{"compound": "α-cristobalite SiO2(101) surface with 4.9 single silanol groups per nm²", "system": "Si atom (in Cl3H2HfO3Si; bonded to O and 3 Cl) of the adsorbed product of the step Hf-O-H* + SiCl4 → Hf-O-SiCl3* + HCl (earlier: HfCl4 binds at O-H and loses Cl as HCl, then H2O replaces the grafted group's Cl with OH, releasing HCl (three times)), coverage 0.61 per nm²", "method": "r2SCAN on r2SCAN+rVV10 geometries", "remark": "the product may have lower forms", "ground-state partial charge on Si from Bader analysis [e]": 2.99, "Bader atomic charge q(Si) in the core-hole final state, hole charge counted [e]": 2.66, "extra electrons in the adsorbate's Bader volumes with the core hole relative to the ground state (overestimate of charge transfer)": 0.09}
{"compound": "defect complex V_O + 2 H near the heterointerface of an amorphous Al2O3 film on amorphous InGa3Zn2O8", "system": "1.1 Å into the amorphous InGa3Zn2O8 from interface 1", "method": "TASK", "remark": "one site in one model; a metastable level in HSE06; the glass itself may hold the carrier; the same calculation in HSE06 missed its lab check", "Et − Ev (+1/0), a-InGa3Zn2O8 [eV]": 0.56}
{"compound": "wurtzite Al0.75Sc0.25N alloyed with Y at 8.33% of the cation sites", "system": "(0001) film at +3% biaxial strain, one quasi-random Al32Sc12Y4N48 cell, lowest unconstrained path found for polarization reversal in 48 formula units", "method": "PBEsol", "remark": "not checked against measurements", "ΔEsw (switching barrier) [meV per formula unit]": 37.4}
{"compound": "sphalerite ZnSe", "system": "substitutional Y on the Zn site", "method": "HSE06", "remark": "this method missed its lab check", "highest stable defect charge state [e]": 1, "lowest value of q among the stable charge states [e]": 0.00}
{"compound": "gaseous Ru(OH)⁻", "system": "quintet, anion of: hydroxoruthenium", "method": "PBE0-D3(BJ)//ωB97X-D3(BJ)", "remark": "the triplet is spin-contaminated, so the true gap may differ much; a ground state's spin is unsure", "spin-state splitting E_triplet − E_quintet (no ZPE) [eV]": 0.19}
{"compound": "C2H2* dissociation to 2 CH* on Rh(111) pre-covered with 15.9 Si atoms/nm²", "system": "1.01 nm² cell", "method": "rev-vdW-DF2", "remark": "this method missed its lab check on clean surfaces' barriers; the clean surface's value is doubtful", "ΔEa,app (covered − clean), with gas-phase reference states [eV]": 1.13}
{"compound": "TiO2 (anatase)", "system": "(101) film at -0.5% biaxial strain, space group C2/m, the ideal anatase cell's axes, single domain at 0 K and fixed strain", "method": "LDA", "remark": "the same calculation in r2SCAN+rVV10 missed its lab check", "out-of-plane differential permittivity averaged over fields from −1 to +1 MV/cm": 52.1, "field-induced polarization perpendicular to the film at 1 MV/cm [μC cm⁻²]": 4.53, "out-of-plane energy storage density at 1 MV/cm [J/cm³]": 2.26}
{"compound": "clean InP(110)", "system": "reaction Mg(C5H5)2(g) → MgC5H5* + C5H5* (dissociative adsorption; MgC5H5 goes to the P atom and C5H5 to the In atom) at two bonded surface atoms (bare In and bare P), 1.47 nm² cell", "method": "rev-vdW-DF2//r2SCAN+rVV10", "remark": "not checked against measurements", "adsorption energy of the reactant before it reacts (negative values mean binding) [eV]": -1.02, "overall reaction energy, from the separated reactants to the product [eV]": -0.76}
{"compound": "a-SiOCN containing 11 at.% H (Si40O40N18C10H14 cell)", "system": "reaction Si-C + HF → Si-F + H-C of one molecule with one Si-C bond, lowest found in a search over such bonds", "method": "r2SCAN on r2SCAN+rVV10 geometries", "remark": "barely checked against measurements; the glass is a bond-switching model; probably about 0.2 eV too low, to judge by coupled cluster on molecules", "TS energy (relative to the isolated molecule and bare glass) [eV]": 0.66}
{"compound": "BCl2 adsorbed on hydroxylated α-Al2O3(0001), with 15.3 bridging OH per nm²", "system": "coverage 0.73 per nm², intact", "method": "r2SCAN+rVV10", "remark": "not checked against measurements", "adsorption energy (negative if bound) [eV]": -1.73}
{"compound": "amorphous ZrO2 on amorphous Al2O3", "system": "mean line of the regular O atoms inside the amorphous Al2O3 in a stack", "method": "PBEsol ΔSCF on HSE06 geometries", "remark": "one small model of the interface; includes this model's interface dipole", "energy of the O 1s core level below the valence band maximum (VBM) of amorphous ZrO2, calibrated to a single measured line [eV]": 529.23}
{"compound": "Al-site W at the [1-10] symmetric tilt Σ3 (111) grain boundary in CsCl-type RhAl", "system": "one solute atom per 0.61 nm²", "method": "PBEsol", "remark": "not checked against measurements; the fracture surfaces are metastable", "change in Griffith work of interfacial separation per solute atom (Rice-Wang, negative if embrittling), solute kept at the site where cleavage finds it [eV]": -0.99}
{"compound": "clean Mo(110) surface", "system": "O atom (bonded to C, and to 2 Mo of the surface) of intact adsorbed CF3COOH, coverage 0.89 per nm²", "method": "RPBE ΔSCF on r2SCAN+rVV10 geometries", "remark": "not checked against measurements", "ΔBE(O 1s) vs. O bonded to C in CF3COOH(g) (adsorbate-free surface work function Φ added) [eV]": -3.41}
{"compound": "gas-phase oxidative addition Rh(EtCp)(CO) + NH3 → RhH(EtCp)(NH2)(CO)", "method": "ωB97X-D3(BJ)", "molar reaction entropy ΔrS at T = 298 K and p = 1 bar [J/(mol K)]": -158.9, "ΣZPE(products) − ΣZPE(reactants) [kJ/mol]": 5.2}
{"compound": "gas-phase reaction Zr(NiPr2)4 → Zr(NHiPr)(NiPr2)3 + propene", "method": "transition-state theory on ωB97M-V//PBE0-D3(BJ)", "remark": "not checked against measurements", "log10 k∞ (s⁻¹) at 200 °C": -17.2, "log10 k∞ (s⁻¹) at 300 °C": -11.9, "log10 k∞ (s⁻¹) at 400 °C": -8.1}
{"compound": "CsCl-type TiRh", "method": "TASK", "remark": "not checked against measurements; the lattice has imaginary phonons at 295 K in one or more functionals", "specific Sharvin conductance, (001) plane [×10¹⁵ S/m²]": 1.37, "specific Sharvin conductance, (110) plane [×10¹⁵ S/m²]": 1.40, "specific Sharvin conductance, (111) plane [×10¹⁵ S/m²]": 1.42, "average Sharvin conductance per unit area over all plane orientations [×10¹⁵ S/m²]": 1.40}